Computed values

Within DFT-r2SCAN, ZrRuPtIn (F-43m) is found to have a states at the Fermi level of 0.39 per eV per atom.
Within r2SCAN+U, UPu₂F₈ (C2/m) is found to have a states at the Fermi level of 0.88 per eV per atom.
ScHfNb₂C₄ (R3m) was studied in DFT-r2SCAN, where its states at the Fermi level equals 0.27 per eV per atom.
Within DFT-r2SCAN, La₄RuPt₂ (Pbam) is found to have a states at the Fermi level of 0.60 per eV per atom.
Sc₂Pt₉Ga (P4/mmm) was studied in DFT-r2SCAN, where its states at the Fermi level equals 0.67 per eV per atom.
Within DFT-r2SCAN, Ba₅Rh₃N₃ (P-62m) is found to have a states at the Fermi level of 0.47 per eV per atom.
Within r2SCAN+rVV10, BaCaN (R3m) is found to have a states at the Fermi level of 0.33 per eV per atom.
La2Ni4CuSn3 (P-4m2) was studied in DFT-r2SCAN, where its states at the Fermi level equals 0.68 per eV per atom.